PBE0-D3(BJ)/SMD//B3LYP-D4 run on the aqueous cleavage of the Si-Ge bond of Si(OH)F2-GeH3 (a cluster model of SiGe) by water, 3 further explicit waters, in pure water, associative path (remark: this method missed its lab check; ωB97M-V's barriers for Ge and SiGe are far above those from measured etch rates) finished: Gibbs energy barrier at 25 °C (largest rise from the reactants or any minimum reached first) = 67.7 kJ/mol, log10 of the Eyring rate per bond in s⁻¹ (25 °C, in pure water) = 0.9
PBE0-D3(BJ)/SMD//B3LYP-D4 run on aqueous oxidation of the Ge-Ge bond of GeH2-Ge on an edge of a ten-atom cage cut from germanium and capped with H, as on a (100) face (a cluster model of germanium) by H2O2, concerted oxidation with 3 additional explicit waters, etchant concentration 1 mol L⁻¹ (remark: this method missed its lab check; B3LYP-D4 and ωB97M-V disagree, so the saddle may be misplaced; ωB97M-V's barriers for Ge and SiGe are far above those from measured etch rates) finished: Gibbs energy barrier at 25 °C (largest rise from the reactants or any minimum reached first) = 148.2 kJ/mol, log10 of the Eyring rate per bond in s⁻¹ (25 °C, 1 mol/L of etchant) = -13.2
LC-ωPBE-D3(BJ)/SMD//B3LYP-D4 run on aqueous cleavage of the Si-O bond of Si(OH)2-O in the ring Si(OH)2O(SiH2O)3 (a cluster model of SiO2) by H2PO4⁻, 3 extra explicit H2O, [etchant] = 1 M, associative pathway (remark: this method missed its lab check) finished: Gibbs energy barrier at 25 °C (largest rise from the reactants or any minimum reached first) = 63.0 kJ/mol, log10 of the Eyring rate per bond in s⁻¹ (25 °C, 1 mol/L of etchant) = 1.8
PBE0-D3(BJ)/SMD//B3LYP-D4 run on aqueous cleavage of the Si-O bond of Si-OH at a bridgehead of the cage Si(OSiH2O)3SiH (a cluster model of SiO2) by water, pure water, 3 explicit water molecules added, via the associative pathway (remark: this method missed its lab check) finished: Gibbs energy barrier at 25 °C (largest rise from the reactants or any minimum reached first) = 81.5 kJ/mol, log10 of the Eyring rate per bond in s⁻¹ (25 °C, in pure water) = -1.5
PBE0-D3(BJ)/SMD//B3LYP-D4 run on the aqueous cleavage of the Si-Si bond of SiH(NH2)2-SiH3 (a cluster model of silicon-rich nitride) by F⁻, 3 further explicit waters, etchant at 1 mol/L, associative path (remark: this method missed its lab check) finished: Gibbs energy barrier at 25 °C (largest rise from the reactants or any minimum reached first) = 58.8 kJ/mol, log10 of the Eyring rate per bond in s⁻¹ (25 °C, 1 mol/L of etchant) = 2.5
r2SCAN-D4/SMD//B3LYP-D4 run on the aqueous cleavage of the Si-Si bond of Si(OH)3-SiH2F (a cluster model of silicon) by HF, 3 further explicit waters, etchant at 1 mol/L, associative path (remark: this method missed its lab check) finished: Gibbs energy barrier at 25 °C (largest rise from the reactants or any minimum reached first) = 74.5 kJ/mol, log10 of the Eyring rate per bond in s⁻¹ (25 °C, 1 mol/L of etchant) = -0.3
LC-ωPBE-D3(BJ)/SMD//B3LYP-D4 run on the aqueous cleavage of the Si-O bond of Si(OH)3-OSi(CH3)3 (a cluster model of a silylated oxide or low-k film) by water, 3 further explicit waters, in pure water, an alternative to the lowest path found, associative path (remark: this method missed its lab check) finished: Gibbs energy barrier at 25 °C (largest rise from the reactants or any minimum reached first) = 101.2 kJ/mol
LC-ωPBE-D3(BJ)/SMD//B3LYP-D4 run on wet-etch step in which HCl in water breaks the Ti-O bond of the TiO2 cluster model Ti(OH)2F-OTi(OH)3, 3 further explicit waters, etchant at 1 mol/L, its parts already together, a second alternative to the lowest path found, a path on which the metal first binds the new group (remark: this method missed its lab check; the metal has fewer neighbors than in many solids, so may react far more easily than its film; the metal may hold too few waters; ωB97M-V's barriers on metals are below measured ones; forms with a further bridge, which can be much lower, were left out) finished: Gibbs energy barrier at 25 °C (largest rise from the reactants or any minimum reached first) = 36.7 kJ/mol
PBE0-D3(BJ)/SMD//B3LYP-D4 run on aqueous cleavage of the Si-N bond of Si(OPO(OH)2)(OH)2-NHSiH3 (a cluster model of nitride in phosphoric acid) by H2PO4⁻, 3 extra explicit H2O, [etchant] = 1 M, associative pathway (remark: this method missed its lab check; ωB97M-V's Si-N barriers are far below those from measured etch rates) finished: Gibbs energy barrier at 25 °C (largest rise from the reactants or any minimum reached first) = 39.0 kJ/mol, log10 of the Eyring rate per bond in s⁻¹ (25 °C, 1 mol/L of etchant) = 6.0
ωB97M-V/SMD//B3LYP-D4 run on the aqueous oxidation of the Ge-H bond of Ge(SiH3)2(OH)-H (a cluster model of SiGe) by H2O2, 3 further explicit waters, etchant at 1 mol/L, an alternative to the lowest path found, one-step oxidation (remark: this method missed its lab check; probably too high, as this functional overestimates saddles with a long O-O bond; ωB97M-V's barriers for Ge and SiGe are far above those from measured etch rates) finished: Gibbs energy barrier at 25 °C (largest rise from the reactants or any minimum reached first) = 154.0 kJ/mol
ωB97M-V/SMD//B3LYP-D4 run on aqueous cleavage of the Si-P bond of Si(OH)3-PH2 (a cluster model of phosphorus-doped silicon) by HF, 3 extra explicit H2O, [etchant] = 1 M, associative pathway (remark: this method missed its lab check) finished: Gibbs energy barrier at 25 °C (largest rise from the reactants or any minimum reached first) = 60.7 kJ/mol, log10 of the Eyring rate per bond in s⁻¹ (25 °C, 1 mol/L of etchant) = 2.2, log10 of the second-order Eyring rate constant per bond in L mol⁻¹ s⁻¹ (25 °C, dilute limit) = 2.2
r2SCAN-D4/SMD//B3LYP-D4 run on aqueous cleavage of the Si-Si bond of SiH(OSiH3)2-SiH3 (a cluster model of silicon's native oxide) by water (helped by NH3), 3 extra explicit H2O, [etchant] = 1 M, associative pathway (remark: this method missed its lab check) finished: Gibbs energy barrier at 25 °C (largest rise from the reactants or any minimum reached first) = 48.7 kJ/mol, log10 of the Eyring rate per bond in s⁻¹ (25 °C, 1 mol/L of etchant) = 4.3
r2SCAN-D4/SMD//B3LYP-D4 run on Si-Cl acid hydrolysis of Si(SiH3)3-Cl with H3O⁺ (halogen-etched Si cluster model, aqueous), reactants plus 6 explicit H2O, etchant conc. 1 M, direct non-adduct route (remark: this method missed its lab check; probably too high, as the hydronium must stay beside the bond) finished: Gibbs energy barrier at 25 °C (largest rise from the reactants or any minimum reached first) = 46.8 kJ/mol, log10 of the Eyring rate per bond in s⁻¹ (25 °C, 1 mol/L of etchant) = 4.6
ωB97M-V/C-PCM//B3LYP-D4 run on water attack facilitated by NH3(aq) on the SiN_x model cluster Si(NH2)(OH)2-NH2 with rupture of the Si–N bond, 3 extra explicit H2O, [etchant] = 1 M, associative pathway (remark: this method missed its lab check; ωB97M-V's Si-N barriers are far below those from measured etch rates) finished: Gibbs energy barrier at 25 °C (largest rise from the reactants or any minimum reached first) = 57.8 kJ/mol, log10 of the Eyring rate per bond in s⁻¹ (25 °C, 1 mol/L of etchant) = 2.7
ωB97M-V/C-PCM//B3LYP-D4 run on aqueous Si-N bond scission in Si(SiH3)2(NH2)-NHSiH3, a silicon-rich nitride cluster, by H3PO4, 3 extra explicit H2O, [etchant] = 1 M, associative pathway (remark: this method missed its lab check; rough, as its top isn't a saddle; ωB97M-V's Si-N barriers are far below those from measured etch rates) finished: Gibbs energy barrier at 25 °C (largest rise from the reactants or any minimum reached first) = 27.7 kJ/mol, log10 of the Eyring rate per bond in s⁻¹ (25 °C, 1 mol/L of etchant) = 7.9
LC-ωPBE-D3(BJ)/SMD//B3LYP-D4 run on Si(SiH3)2(OH)-H + H2O2 + F⁻ reaction in water oxidizing the Si-H bond (silicon cluster model), +3 explicit H2O, [preassociated etchant] = 1 M, stepwise oxidation (remark: this method missed its lab check) finished: Gibbs energy barrier at 25 °C (largest rise from the reactants or any minimum reached first) = 116.1 kJ/mol, log10 of the Eyring rate per bond in s⁻¹ (25 °C, 1 mol/L of preassociated etchant) = -7.5